Calculated properties

trifluoroacetylacetone (enol) adsorbed on Ru(0001), with a quarter layer of O in hcp hollows (2×2), 0.99 intact molecules per nm²; rev-vdW-DF2; length of the shortest adsorbate-to-surface C-Ru bond 2.12 Å